| Crystal | Space group | Case | Theory | Remark | Result | experimental value |
|---|---|---|---|---|---|---|
| orthorhombic Ca₂MnPt₂ | Immm, orthorhombic | - | DFT (r2SCAN) | - | shear modulus 37 GPa; Young's modulus 95 GPa | - |
| Rb3AuGe4 | Pmmn | - | hybrid DFT (HSE06) | - | theoretical least direct gap 1.50 eV | - |
| tetragonal Zr₅Te₄ | I4/m, tetragonal | - | DFT (r2SCAN) | - | magnetic moment 0.00 μB per atom | - |
| barytocalcite barium calcium carbonate | - | - | DFT (r2SCAN) | - | shear modulus 30 GPa; Young's modulus 77 GPa | - |
| Cu2NiSiO5 | C2/m | - | r²SCAN+U | - | shear modulus 52 GPa; Young's modulus 137 GPa | - |
| cubic Mn₂VGe | Fm-3m, cubic | - | PBEsol+DMFT at 600 K with a fixed double counting | - | magnetic ions' share of the states at the poorer edge of the gap by DMFT, taken as 0 if there is no gap or a wide band sets it 0.00 % | - |
| monoclinic Ni₃Mo₂O₈(TeO₃) | C2/m, monoclinic | - | r²SCAN+U | - | shear modulus 53 GPa; Young's modulus 136 GPa | - |
| tetragonal ordered CdTe₀.₈Se₀.₂ | I-4, tetragonal | - | r²SCAN+rVV10 | - | formation energy -0.55 eV per atom | - |
| HgCrO(PO4) | C2/c | - | r²SCAN+U | - | magnetic moment 0.00 μB per atom | - |
| orthorhombic ScCoSi | Pnma, orthorhombic | - | PBEsol+DMFT at 600 K with a fixed double counting, paramagnetic | - | paramagnet's gap by DMFT 0.0 eV; mass enhancement by DMFT 1.19; electronic heat capacity coefficient γ by DMFT, per formula unit 4.5 mJ/(mol K²); instantaneous local moment by DMFT 1.4 μB; lasting local moment by DMFT 0.12 μB | - |
| hexagonal Ti₆Ga₂P | P-62m, hexagonal | - | DFT (r2SCAN) | - | formation energy -0.71 eV per atom | - |
| trigonal HfZr₂Se₆ | P-3m1, trigonal | - | hybrid DFT (HSE06) | - | theoretical band gap 1.11 eV | - |
| ZnGeAsP | I212121 | - | hybrid DFT (HSE06) | - | theoretical band gap 1.65 eV | - |
| orthorhombic CsNa₂F₃ | Immm, orthorhombic | - | hybrid DFT (HSE06) | - | theoretical band gap 7.78 eV | - |
| trigonal dimolybdenum carbide | P-31m, trigonal | - | DFT (r2SCAN) | - | formation energy -0.11 eV per atom | Mo2C (cph metal sublattice): formation enthalpy = -46 kJ/mol (298 K) |
| tetragonal Ti₄Ni₄Si₇ | I4/mmm, tetragonal | (301) face, non-spin-polarized | DFT (r2SCAN) | - | work function 4.70 eV | - |
| cubic BaSrMgTeO₆ | F-43m, cubic | - | r²SCANh | - | theoretical least direct gap 4.20 eV; theoretical band gap with spin-orbit coupling 4.20 eV; density 6.10 g/cm³; energy above competing phases 10 meV/atom | - |
| orthorhombic bismuth chromite | Pnma, orthorhombic | - | r²SCAN+U | - | magnetic moment 0.00 μB per atom | BiCrO3 (C2/c): saturation moment per atom = 0.01 μB (in a saturating field, approximate weak net moment of antiferromagnet, below 120 K) |
| monoclinic NdMg₂FeO₆ | Pc, monoclinic | (001) face | r²SCAN+U | may be polar | surface energy 1.30 J/m² | - |
| orthorhombic Cs₃SbH₂ | Pnma, orthorhombic | - | diffusion Monte Carlo on cohesion (with LDA's fixed nodes) | - | cohesive energy by diffusion Monte Carlo 2.03 eV per atom | - |
| rhombohedral K₂LiAlH₆ | R-3m, rhombohedral | - | DFT (r2SCAN) | - | formation energy -0.37 eV per atom | - |
| rhombohedral MnFe₃Si₄ | R3, rhombohedral | (2-1-13) face | DFT (r2SCAN) | - | surface energy 2.08 J/m² | - |
| orthorhombic CaMgAg | Pnma, orthorhombic | - | DFT (r2SCAN) | - | formation energy -0.27 eV per atom | - |
| antiperovskite Co₃InN | - | (310) face | DFT (r2SCAN) | - | work function 4.28 eV | - |